Compound; Space group; System; Method; Result
KScBi2O6; R3; R3 order with 25% unlike pairs; PBEsol; energy per atom referenced to the R3-ordered phase with 100% unlike pairs -25.55 meV/atom
WGe; P4/nmm; -; r2SCAN; formation energy per atom 0.11 eV atom⁻¹